{"compound": "calcium ruthenium oxide (CaRuO3)", "space_group": "#167", "system": "(11-20) face, 5.5 Å thick", "method": "PBEsol", "electronic DOS in a window of about ±0.2 eV centered on the Fermi energy [states/eV per atom]": 0.583, "maximum atom-resolved spin moment [μB]": 0.000}
{"compound": "hafnium tantalum niobium germanide (Hf2TaNbGe2)", "space_group": "#71", "system": "(100) face, 3.8 Å thick", "method": "PET-MAD-S 1.6 (machine-learned potential)", "surface energy σ [J/m²]": 2.31}
{"compound": "tungsten oxide (WO3)", "space_group": "#113", "system": "Au on the W site, 1-in-8 replacement", "method": "TASK", "maximum atom-resolved spin moment [μB]": 0.114}
{"compound": "Ca3Mg2Al intermetallic", "space_group": "#10", "system": "neutral missing Mg atom (next to 8 Ca and 6 Mg), 48-site supercell", "method": "HSE06", "electronic DOS in a window of about ±0.4 eV centered on the Fermi energy [states/eV per atom]": 0.570}
{"compound": "NbV2C", "space_group": "Cmcm", "system": "(010) surface, 8.8 Å film", "method": "HSE06", "WF [eV]": 3.90}
{"compound": "Pd3AgCu2 intermetallic", "space_group": "#164", "system": "(10-10) face, 7.1 Å thick", "method": "r2SCAN", "WF [eV]": 4.77}
{"compound": "Ru4FeGa5 intermetallic", "space_group": "#123", "method": "r2SCAN", "remark": "doubtful: it includes the strain energy of another functional's geometry", "E_form [eV atom⁻¹]": -0.26}
{"compound": "Hf2IrCo2 intermetallic", "system": "film, in (100) orientation,, ≈10-Å-thick layer with the outermost Co substituted by Fe, indices in the ordered crystal's lattice basis", "method": "HSE06", "computed bandgap energy [eV]": 0.00}